crystal, space group, functional, result
La₃Ir₂Ga₉, "Immm, no. 71", DFT-r2SCAN, imaginary part of the interband dielectric function at 0.5 eV 65; imaginary part of the interband dielectric function at 0.75 eV 44; imaginary part of the interband dielectric function at 1 eV 35; imaginary part of the interband dielectric function at 1.25 eV 33; imaginary part of the interband dielectric function at 1.5 eV 31; imaginary part of the interband dielectric function at 2 eV 24
NiPt₂Ge₃, "C2/m, no. 12", DFT-r2SCAN, imaginary part of the interband dielectric function at 3 eV 11; imaginary part of the interband dielectric function at 5 eV 10
Zr₃Zn₄Se, "I4/mcm, no. 140", DFT-r2SCAN, imaginary part of the interband dielectric function at 0.5 eV 44; imaginary part of the interband dielectric function at 0.75 eV 31; imaginary part of the interband dielectric function at 1 eV 32; imaginary part of the interband dielectric function at 1.25 eV 35; imaginary part of the interband dielectric function at 1.5 eV 31; imaginary part of the interband dielectric function at 2 eV 21
Y₂RuRh₃Si₄, "P4̄m2, no. 115", DFT-r2SCAN, imaginary part of the interband dielectric function at 0.5 eV 36; imaginary part of the interband dielectric function at 0.75 eV 33; imaginary part of the interband dielectric function at 1 eV 31; imaginary part of the interband dielectric function at 1.25 eV 20; imaginary part of the interband dielectric function at 1.5 eV 17; imaginary part of the interband dielectric function at 2 eV 17